First-principles data

Crystal & Space group & Case & Method & Surface energy per unit area [J m⁻²] \\
\hline
cupromolybdite (Cu$_{3}$Mo$_{2}$O$_{9}$) & - & (1 0 1) slab & r2SCAN & 0.35 \\
lanthanum copper silicide (LaCu$_{4}$Si$_{2}$) & Cmmm, #65 & (1 5 0) slab & r2SCAN & 1.31 \\
Sc6Ru7Al16 & Fm-3m & (210) surface & PBEsol & 1.96 \\
YAlC & Cmcm & (001) surface & r2SCAN & 1.26 \\
V$_{2}$GaN MAX phase & - & (10$\bar{1}$0) slab & r2SCAN & 1.60 \\
niobium carbide (Nb$_{3}$C$_{2}$) & C2/m, #12 & (2 0 1) slab & r2SCAN & 2.41 \\
intermetallic MnNi$_{7}$ & P4/mmm, #123 & (1 1 3) slab & r2SCAN & 2.34 \\
AgCuHgSnTe$_{4}$ & I$\bar{4}$, #82 & (1 2 1) slab & r2SCAN & 0.33 \\